Calculated properties

PBEsol on HSE06 geometries predicts that the F_O-V_O associate in bixbyite Y₂O₃ (charge 0, spin 1/2, about C1 symmetry, nucleus: Y with 4 O at 2.22 to 2.35 Å and 1 F at 2.58 Å, with the most spin) (remark: hardly checked against measurements for such a metal; the orbital term is left out, and may be large; the isotropic part lacks core polarization) has an isotropic HFCC of ⁸⁹Y of -25.1 MHz and a ⁸⁹Y dipolar hyperfine coupling constant T (A∥ = A_iso + 2T) of -4.25 MHz.

r2SCAN+rVV10 predicts that the reaction Mg* + 2 F* + Al(CH3)3(g) → Mg vacancy + MgF(CH3)(g) + AlF(CH3)2(g) at a top Mg atom (originally bonded to 3 O and 3 F) on fluorinated MgO(111), with 13.1 F per nm² (1.22 nm² cell) (remark: this method missed its lab check on which materials etch) has an energy change of the overall reaction per etched atom of 7.03 eV.

r2SCAN ΔSCF on r2SCAN+rVV10 geometries gives a C atom (in C6H8N, which has no bond to the surface; bonded to H and 2 C; one of 5 alike) of reacted aniline (turned into C6H8N (with H from the slab, with no bond to the surface)) on hydroxylated α-Al2O3(0001), with 5.1 terminal OH and 5.1 bridging OH per nm² (coverage 0.73 per nm²) (remark: not checked against measurements; other products may be lower) a C 1s BE shift vs. C bound to H and 2 C in aniline vapor, averaged over 5 such atoms of 1.35 eV, an initial-state part of the C 1s shift (relative to C bonded to H and 2 C in gaseous aniline, a mean over 5 such atoms) of 1.90 eV and a final-state (screening) part of the C 1s shift (relative to C bonded to H and 2 C in gaseous aniline, a mean over 5 such atoms) of -0.55 eV.

r2SCAN meta-GGA gives Co on a Ru site at the Σ7 (321)[-111] symmetric tilt grain boundary of CsCl-structured RuAl (substituting for Ru 1.2 Å from the boundary plane, one solute atom per 1.00 nm²) (remark: not checked against measurements) a solute binding energy relative to a substitutional site in bulk RuAl, negative if bound of -0.06 eV.

optB88-vdW//rev-vdW-DF2 gives chd adsorbed on Mo(110) precovered with 2.3 acac per nm² (1.75 nm² cell, acac: acetylacetonate, chd: 1,3-cyclohexadiene) (remark: the same calculation in rev-vdW-DF2 missed its lab check on clean surfaces; the layer has a lower arrangement that the search missed) a surface binding energy of the adsorbate, Eb (negative if bound) of -1.30 eV.

r2SCAN+rVV10 gives the reaction Ge-O + HCl → Ge-Cl + H-O of one molecule with one Ge-O bond in amorphous GeO2 (at one 1.74 Å bond picked as typical, with the attacked Ge bonded to 4 O, and the leaving O to 2 Ge at an angle of 127° to the bond, in the product) (remark: a learned potential made the glass; the attacked bond doesn't fully break) a Bader effective charge of the Ge being attacked of 2.43 e, a Bader charge q(O) of the leaving atom of -1.26 e, a Bader effective charge of the Cl atom originating from the molecule of -0.57 e and a q_Bader(transferred H) of 0.67 e.

harmonic transition-state theory on optB88-vdW//rev-vdW-DF2 gives the reaction TiBr4* → TiBr3* + Br* on Al-terminated Al3Ti(110) precovered with 17.1 H per nm² (1.4 nm² cell) (remark: the same calculation in rev-vdW-DF2 missed its lab check on clean surfaces' barriers; the layer rearranges into a higher form than its reference, and a lower one may exist; the search may have missed a lower arrangement of the layer; any barrier to entering the layer is left out; may be too fast, as any rise to the separated fragments isn't counted) a log10 of the probability of reaction per impinging gas molecule at 300 °C, provided the layer does not block it of 0.0.

r2SCAN+rVV10 predicts that polar Pca2₁ ZrO₂ with cation-site Sc and anion-site H fractions of 3.12% and 1.56% respectively (stress-free, one quasi-random Zr31ScO63H cell, uniform polarization reversal through the tetragonal structure) has a mean anion displacement relative to the cations of 0.571 angstrom and an effective charge per anion over the polarization reversal path of -1.94 e.

HSE06 + one-dimensional multiphonon theory predicts that Au_Sn in cassiterite (SnO₂) (net spin 1 μB at charge 0 and 2 μB at charge -1) (remark: the spin is unsure; depends on where the coupling is taken; such values missed their lab check badly, and real capture can be far faster) has an electron capture cross section by direct multiphonon emission at 300 K for the defect in charge state 0 of 6.6e-18 cm², an electron capture cross section by direct multiphonon emission at 150 K for the defect in charge state 0 of 2.1e-18 cm², an electron capture cross section by direct multiphonon emission at 450 K for the defect in charge state 0 of 1.4e-17 cm², an electron trapping coefficient at 300 K via direct multiphonon emission, trap charge state 0 prior to capture of 1.6e-10 cm³/s and an apparent activation energy for thermally activated electron capture, from σn(T) near 300 K, capture at charge 0 of 0.05 eV.

DFT (PBEsol) gives the Σ3 (111)[1-10] symmetric tilt grain boundary in L12 Al3Sc (pulled along its normal at 0 K with the lateral lattice held, 40-site bicrystal 5.8 Å across at its narrowest with boundaries 12 Å apart, 450 eV cutoff, strain counted from the clean bicrystal's length, tension positive) a normal stress at 0% strain of 0.0 GPa, a normal stress at 3% strain of 5.0 GPa, a normal stress at 6% strain of 8.7 GPa, a normal stress at 9% strain of 11.4 GPa, a normal stress at 12% strain of 13.1 GPa and a normal stress at 15% strain of 14.0 GPa.

PBE0-D3(BJ)/SMD//B3LYP-D4 with 12 explicit outer waters gives the reduction [WO₂F₃(H₂O)]⁻ + e⁻ → [WOF₃(OH)₂]²⁻ in water (remark: the method's mean absolute error on like measurements is 0.19 V) a standard reduction potential E° versus the standard hydrogen electrode of -0.97 V.

DFT (PBEsol) predicts that a single Ta adatom at an A step (with a square microfacet) of Au(111) (remark: the same calculation in r2SCAN+rVV10 missed its lab check on metal adatoms; the adatom is metastable, as it's lower once it enters or rearranges the surface) has an adsorption energy of the adatom attached to the step from the lower terrace, free-atom reference (negative = bound) of -6.637 eV.

r2SCAN meta-GGA gives La_Zr in HfZrO₄ in Pc (net spin 3 μB at charge +2 and 2 μB at charge +1) (remark: the same atoms are lower as another defect; the spin is unsure; one charge would lose its carrier to a band) a ΔQ (+2/+1) of 2.72 amu^½ Å and a maximum displacement of any atom between the q = +2 and q = +1 geometries of 0.23 angstrom.

PBEsol on r2SCAN+rVV10 geometries gives the Mo(110)/wz-Al₀.₆₇Sc₀.₃₃N(0001)/Mo(110) heterostructure under short-circuit conditions (8 cation planes thick, ordered alloy with zigzag chains of the rarer cation, bcc Mo strained to fit the film, abrupt single-domain model, with 1/3 N removed and 1/3 O added for each outermost cation at its top interface, at the bottom electrode) (remark: the same calculation in r2SCAN+rVV10 missed its lab check; includes any change in the interface's bonding) a ΔΦB for electrons (P away from electrode − P toward electrode) of -0.39 eV.

ωB97M-V/SMD//B3LYP-D4 gives F⁻-mediated splitting of Zr(OH)₃-OZr(OH)₃ (ZrO₂ model cluster) at its Zr–O bond under aqueous conditions (2 further explicit waters, etchant at 1 mol/L, a path on which the metal first binds the new group) (remark: this method missed its lab check; the metal has fewer neighbors than in many solids, so may react far more easily than its film; the metal may hold too few waters; ωB97M-V's barriers on metals are below measured ones; forms with a further bridge, which can be much lower, were left out) a ΔE‡_elec(gas) contribution to ΔG‡ (25 °C) of 52.2 kJ/mol, a continuum solvation component of the Gibbs free energy barrier at 25 °C of -5.3 kJ/mol, a zero-point component ΔE_ZPE of the Gibbs activation energy at 25 °C of 2.4 kJ/mol, a thermal enthalpy part of the Gibbs energy barrier at 25 °C of -4.5 kJ/mol and an entropic contribution (−TΔS‡) to the Gibbs free energy of activation at 25 °C of 8.9 kJ/mol.

r2SCAN meta-GGA predicts that a Zn atom (bonded to 4 O; to 5 O without the defect; 2.26 Å from the defect) at an O vacancy (charge +2; the missing O was bonded to 2 In and 2 Zn; nearest metals In at 1.8 Å, Zn at 2.0 Å, Zn at 2.3 Å, In at 3.0 Å and Ga at 3.3 Å) in amorphous In-Ga-Zn oxide (In:Ga:Zn = 2:3:1) (remark: such values missed their lab check; a learned potential made the glass) has a ⁶⁷Zn C_Q of 47.5 MHz and a η (EFG) of 0.33.

PBEsol on HSE06 geometries gives the Ti_Hf-V_Hf associate in tetragonal HfSiO₄ in I4₁/amd (charge -1, spin 1/2, about C1 symmetry, nucleus: Si with 4 O at 1.61 to 1.69 Å, 1.69 Å from the atom with the most spin) (remark: this charge is never the stable one) a ∫(ρ↑ − ρ↓) dV over the atom's Voronoi cell of -0.004 electrons.

DFT-LDA predicts that a bilayer of SnSSe (S-Sn-Se from the bottom) on HfSe2 in AbC CaB stacking (sites lettered from the bottom, anions in capitals, strained to a common lattice) (remark: not checked against measurements; rough, as the gap is nearly or fully closed) has an E_rel (reference: AbC AbC stacking) of 91.85 meV per unit cell, an interlayer distance between facing atomic planes of 3.547 angstrom and a potential step ΔV (upper minus lower vacuum) of 276.0 mV.

r2SCAN meta-GGA gives an extra Y atom in silicon-rich hydrogenated amorphous silicon nitride (SiN:H) with 13% H (charge +1, mean over cells) (remark: the glass is a bond-switching model) a total spin magnetic moment at the top of the migration barrier of 0.0 Bohr magnetons, a distance between Y and the closest neighboring atom in the activated state of migration of 2.05 angstrom and an elastic strain energy of the glass network at the migration transition state of 6.06 eV.

rev-vdW-DF2 gives WOF₄ adsorbed on the silicon-terminated (112) face of tetragonal WSi₂ already covered with 18.5 tungsten atoms per square nanometer (1.24 nm² cell) (remark: an adsorbed state may be short-lived; it may split as it lands; the layer is metastable) a shortest bond between an W atom of the adsorbate and an W atom of the surface of 2.76 angstrom, a shortest F-W distance (adsorbate F, surface W) of 1.96 angstrom, a shortest O-W distance (adsorbate O, surface W) of 1.95 angstrom, a max. W-F bond length (adsorbate) of 2.31 angstrom and a W–O bond distance in the adsorbate of 1.84 angstrom.

r2SCAN+rVV10 predicts that a bilayer of GaSe-type GaInTe2 (Te-In-Ga-Te from the bottom) on GaSe-type GaInTe2 (Te-Ga-In-Te from the bottom) in AbbA CbbC stacking (sites lettered from the bottom, anions in capitals) (remark: not checked against measurements) has an energy of the top of the valence band measured from the vacuum level on the upper side, at 0.15 of the distance from Γ to K of -5.184 eV, a fraction of the VBM state localized on layer 1 from the bottom of 50 %, a fraction of the VBM state localized on layer 2 from the bottom of 50 %, a vacuum-aligned CBM at the Gamma point (top-side vacuum reference) of -3.876 eV, a layer-projected weight of the conduction band minimum (CBM) on layer 1 from the bottom of 50 % and a layer-projected weight of the conduction band minimum (CBM) on layer 2 from the bottom of 50 %.

rev-vdW-DF2 gives the reaction Rh(EtCp)(cod)* + O* → Rh(cyclo[CH2CH2CHCHCH2CHCHCH])(EtCp)* + OH* on Rh(111) precovered with 7.6 O per nm² (1.57 nm² cell, cod: 1,5-cyclooctadiene) (remark: the layer has a lower arrangement that the search missed; the layer rearranges into a higher form than its reference, and a lower one may exist; the search may have missed a lower arrangement of the layer) a C-H separation at the saddle point for the dissociating bond of 1.36 angstrom, a d(H–O) at the transition state for the incipient bond of 1.23 angstrom, an imaginary frequency of the transition state (magnitude, rigid slab) of 1295 cm-1, a net Bader charge of the adsorbate at the transition state of 0.11 e and a ZPE correction to the forward barrier of -0.16 eV.

binary-encounter-Bethe (BEB) theory on G0W0 levels//ωB97X-D3(BJ) predicts that gaseous SnEtCl2 (name: dichloro(ethyl)tin) (remark: this method missed its lab check) has a total electron-impact ionization cross section at the peak of 17.2 Å².

r2SCAN-D4/SMD//B3LYP-D4 predicts that Si–H bond cleavage in the silicon cluster model SiH(SiH₃)F-H by OH⁻ in aqueous solution (3 further explicit waters, etchant at 1 mol/L, associative path) (remark: this method missed its lab check; the change with temperature is unreliable; another path, with a much lower barrier, may be taken instead; rough, as its top isn't a saddle) has a log₁₀(k_TST/s⁻¹) per bond (80 °C, [etchant] = 1 M) of 7.4.

LAK with a full core hole on r2SCAN geometries predicts that an O atom (neighbours Ga at 1.82 Å (which has 4 O), Zn at 1.93 Å (5 O), In at 2.21 Å (6 O)) in a-In–Ga–Zn–O with cation ratio In:Ga:Zn = 1:1:2 (defect-free, quenched sample 6, 1 eV broadening, energy scale calibrated to ZnO's measured peak) (remark: not checked against measurements; a learned potential made the glass) has an O K-edge XAS peak cross-section (1st of 2 peaks) of 0.99 Mb and an oxygen K-edge photoabsorption cross section at peak 2 of 2 of 0.88 Mb.

G0W0@ωB97X-D3(BJ)//ωB97X-D3(BJ) gives gaseous In(acac) (name: (acetylacetonato)indium) (remark: not checked against measurements) an EB of occupied level 2 (numbered from the HOMO, degenerate levels grouped) of 8.6 eV, an EB of occupied level 3 (numbered from the HOMO, degenerate levels grouped) of 9.6 eV, an EB of occupied level 4 (numbered from the HOMO, degenerate levels grouped) of 11.3 eV, an EB of occupied level 5 (numbered from the HOMO, degenerate levels grouped) of 12.2 eV, an EB of occupied level 6 (numbered from the HOMO, degenerate levels grouped) of 12.9 eV and an EB of occupied level 7 (numbered from the HOMO, degenerate levels grouped) of 13.6 eV.

LC-ωPBE-D3(BJ)/SMD//B3LYP-D4 gives the aqueous cleavage of the Si-N bond of Si(NH2)2(OH)-NHSiH3 (a cluster model of silicon nitride) by H3PO4 (3 further explicit waters, etchant at 1 mol/L, associative path) (remark: this method missed its lab check) a Gibbs energy ΔG at 25 °C of transition state 2 (2 hydrogen transfers) referenced to infinitely separated reactants of -36.2 kJ/mol, a Gibbs free energy of the second intermediate (adduct) relative to the separated reactants at 25 °C of -65.4 kJ/mol and a ΔG‡ for Si-O bond formation via TS3 measured from the separated reactants at 25 °C of -26.5 kJ/mol.

rev-vdW-DF2 predicts that the transfer of a single fluorine atom from adsorbed Al(CH₃CH(CH₂)CH₃)F₂ to the aluminum-terminated Ni₂Al₃(10-11) surface leaving adsorbed Al(CH₃CH(CH₂)CH₃)F (remark: this method missed its lab check) has an Ea from the adsorbed reactant of 0.70 eV and an energy of the activated complex relative to the reactant in the gas phase of -1.74 eV.

LDA on r2SCAN+rVV10 geometries predicts that a free-standing (100) film of 6 cation layers cut from polar orthorhombic (Pca21) Hf0.5Zr0.5O2 (polar axis c, Hf and Zr in alternate planes, 1×2 cell, bare, doped with 2 In for Hf and 1 O vacancy per 51 Å² cell, dopants in the second cation layer at the face with the lower vacuum level before doping) (remark: not checked against measurements) has an E_sol per In (bixbyite In₂O₃ → monoclinic HfO₂) of 0.577 eV per In and a ΔE_vac(doped) − ΔE_vac(undoped), both taken as the originally higher-E_vac face minus the originally lower one of -0.16 eV.

DD-r2SCAN + one-dimensional multiphonon theory with HSE06 coupling gives a vacancy of C next to interstitial H in 4H-SiC in P63mc (on the quasi-cubic site of C, net spin 1 μB at charge +2 and 0 μB at charge +1, in a metastable form at charge +2) (remark: one charge is never the lowest (negative U); such values missed their lab check badly, and real capture can be far faster) a σp(T = 300 K) for direct multiphonon capture of a hole at a defect of charge +1 of 3.5e-17 cm².

transition-state theory with Eckart tunneling on ωB97M-V//ωB97X-D3(BJ) gives the gas-phase reaction MoCl₂F₂ + HF → MoClF₃ + HCl (remark: this method missed its lab check on rates) a log10 P_rxn (per collision, T = 100 °C, high-pressure limit) of -9.5, a log10 P_rxn (per collision, T = 200 °C, high-pressure limit) of -8.4, a log10 P_rxn (per collision, T = 300 °C, high-pressure limit) of -7.6 and a log10 P_rxn (per collision, T = 400 °C, high-pressure limit) of -7.0.

DD-PBE0 on HSE06 geometries gives Si on N's site next to Si on N's site in β-Si3N4 in P63/m (charge +1, spin 1/2, on the N site with 3 Si at a mean 1.73 Å and the N site with 3 Si at a mean 1.73 Å, about C3 symmetry) (remark: this charge is never the stable one) a net unpaired spin on all nitrogen atoms combined of 0.28 electrons and a net unpaired spin on all silicon atoms combined of 0.72 electrons.